First-principles data

Task: estimate the LDA result for perovskite BaTiO3 with 1 Na for Ba and 1 Nb for Ti in 8 formula units (one quasi-random cell, stress-free) (remark: not checked against measurements).
Answer: ΔE vs. 0.875 BaTiO₃ (perovskite) + 0.125 NaNbO₃ (perovskite) 37.8 meV per formula unit